Computed values

* Ti2InN MAX phase, +3% uniaxial strain along [0001]: DFT (LDA) a 3.002 angstrom, lattice parameter c 14.15 angstrom, mass density 6.754 g/cc, average nearest-neighbour interatomic distance 2.291 angstrom, shortest N–neighbor distance in the first coordination shell 2.064 angstrom, longest N bond length in the first coordination shell 2.064 angstrom [experimental value: unstrained Ti2InN (hexagonal, P63/mmc): a = 3.07, c = 13.97 Å, density = 6.54 g/cm³ (X-ray density)]
* zinc-blende GeC in F-43m, No. 216, +2% biaxial strain in the (001) plane: GFN1-xTB (tight binding) atomic volume 13 Å³ per atom